compound & case & theory & remark & segregation energy from a substitutional site in bulk Mo (negative if bound) [eV] \\
\hline
Hf segregated at the Σ9 (221)[1-10] symmetric tilt grain boundary in bcc Mo & substituting on the most open Mo site, one solute atom per 0.89 nm² & r²SCAN & this method missed its lab check & -1.23 \\